| compound | space group | functional | remark | result |
|---|---|---|---|---|
| InSbSeS2 | P3m1, trigonal | HSE06+D3 | with a line 96% as strong at 53 cm⁻¹ | HSE06 main Raman peak position in the region above 50 cm⁻¹ 297 cm^-1 |
| GePS | Pnma, orthorhombic | hybrid DFT (HSE06) | - | HSE06 main Raman peak position in the region above 50 cm⁻¹ 308 cm^-1; HSE06-calculated scattering efficiency S of the strongest Raman band above 50 cm⁻¹ 3220.5 10⁻⁹ per cm and steradian; total Raman dS/dΩ (HSE06, non-LO modes with ω > 50 cm⁻¹) 11481.4 10⁻⁹ per cm and steradian; strongest-peak-to-total Raman area ratio A_peak/A_total (HSE06) 28 %; highest Γ-point phonon frequency without LO–TO splitting (HSE06) 463 cm^-1 |
| MgKBr3 | R-3, rhombohedral | hybrid DFT (HSE06) | - | HSE06 main Raman peak position in the region above 50 cm⁻¹ 148 cm^-1; HSE06-calculated scattering efficiency S of the strongest Raman band above 50 cm⁻¹ 20.8 10⁻⁹ per cm and steradian; total Raman dS/dΩ (HSE06, non-LO modes with ω > 50 cm⁻¹) 41.6 10⁻⁹ per cm and steradian; strongest-peak-to-total Raman area ratio A_peak/A_total (HSE06) 50 %; highest Γ-point phonon frequency without LO–TO splitting (HSE06) 262 cm^-1 |
| WO3 | P6 | hybrid DFT (HSE06) | with a line 86% as strong at 71 cm⁻¹ | HSE06 main Raman peak position in the region above 50 cm⁻¹ 646 cm^-1 |